transition-state theory on optB88-vdW//r²SCAN+rVV10 predicts that the reaction O-H* + Si2Cl6 → O-Si(SiCl3)Cl2* + HCl on non-crystalline SiO2 with 4.1 surface OH groups per square nanometer (supercell area 1.45 nm², p_gas = 10 Pa) (remark: r2SCAN+rVV10 missed its lab check on sticking probabilities; one patch of a glass that a learned potential made; the saddle may be that of another motion; the slab has a lower form) has an Arrhenius Ea of the reaction from the adsorbed state at 250 °C of 0.87 eV, a base-10 logarithm of the unimolecular rate constant from the adsorbed state in s⁻¹ at 250 °C of 3.0, a log10(k_−1/s⁻¹) for the reverse step at 250 °C of 0.6 and a log10 of the reactive sticking probability at 250 °C of -5.2. r²SCAN+rVV10 predicts that Sc substituting for Ga paired with an N vacancy at the 180° domain wall on (10-10) in wurtzite GaN ({10-10} inversion domain boundary, IDB* structure, charge state q = +1, defect at (0.333, 0.667, 0) and (0.333, 0.667, -0.5) in fractions of the nonpolar parent cell, defect coverage one per 99 Å²) has a min. Sc bond length (most stable DW site) of 2.03 Å, an AIM charge of Sc (Bader partitioning) at its optimal site at the domain wall of 1.88 e, a distance from Sc to its nearest bonded neighbour in the preferred domain of 2.03 Å and a QB(Sc), lower-energy domain of 1.83 e. r²SCAN+rVV10//rev-vdW-DF2 predicts that Mo((CH3)3CN)N adsorbed on Mo/N-terminated β-Mo2N(001) (remark: the same calculation in rev-vdW-DF2 missed its lab check; the program warned about an electronic state) has a formation energy taking Mo(s), CH4(g), NH3(g) and H2(g) as the reference states of 2.60 eV. r²SCAN on HSE06 geometries predicts that C_O in rutile SnO2 (P4_2/mnm, No. 136) (charge -1, spin 1/2, about C2v symmetry, nucleus: Sn with 6 O at 2.03 to 2.07 Å, 4.85 Å from the atom with the most spin, mean of 4 alike) (remark: rough, as it's sensitive to the k-mesh; the isotropic part lacks core polarization) has an isotropic ¹¹⁹Sn hyperfine coupling constant A_iso of -29.0 MHz and an anisotropic part (A∥ − a)/2 of the ¹¹⁹Sn hyperfine interaction of -1.68 MHz. rev-vdW-DF2 predicts that the reaction Pt(MeCp)(CH2)(CH3)2* → Pt(MeCp)(CH3)2* + CH2* on Si-terminated PtSi(011) (axes b < a < c) (remark: this method missed its lab check; the barrier may be far too high, as the path may not begin at the reactant's lowest pose) has an Ea from the adsorbed reactant of 1.31 eV. DFT (r2SCAN) gives an O atom (neighbours Ga at 1.92 Å (which has 4 O), Ga at 1.93 Å (6 O), In at 2.23 Å (4 O), In at 2.62 Å (7 O); 2.34 Å from the defect) at an O vacancy (charge 0; the missing O was bonded to 2 In and 1 Ga; nearest metals In at 1.5 Å, In at 1.8 Å, Ga at 1.9 Å, Ga at 3.5 Å and In at 3.6 Å) in indium gallium oxide (amorphous, 2 In per 1 Ga) (remark: such values missed their lab check; a learned potential made the glass) a ¹⁷O quadrupolar coupling constant C_Q of 3.81 MHz and a quadrupolar asymmetry of 0.47. r²SCAN on PBEsol geometries gives randomly placed Ti atoms on Ta sites in Ta2N (P-3m1) (12.1 per 100 lattice sites, or 18% of the Ta sites) a DOS at EF of 0.42 states/(eV atom). r²SCAN on r²SCAN+rVV10 geometries gives a free-standing (110) film of 8 cation layers cut from monoclinic (P21/c) Hf0.5Zr0.5O2 (Hf and Zr in alternate planes, with 1 × (O replaced by NH) on each face per 38 Å² cell) (remark: not checked against measurements) a γ_surf (mean of both faces, relative to the crystal and free NH3 and H2O at 0 K) of 2.08 J/m2, a ΔE vs. bulk m-phase (P21/c) and free NH3 and H2O at 0 K of 620.8 meV per cation, an E_rel of the parent crystal (reference: bulk monoclinic P21/c) of 0.3 meV per cation and a reaction energy relative to the bare film per O replaced by NH, with NH3 consumed and H2O released (negative if favorable) of 1.208 eV.